First-principles data

We ran r2SCAN+rVV10 on YSnOSe2 (space group P4/nmm) and found that its Y-site V_zz is 7.28 ×10²¹ V/m², its quadrupole asymmetry parameter for yttrium is 0.00, its Sn-site V_zz is -13.2 ×10²¹ V/m², its quadrupole asymmetry parameter for tin is 0.00, its O-site V_zz is 1.38 ×10²¹ V/m² and its quadrupole asymmetry parameter for oxygen is 0.00.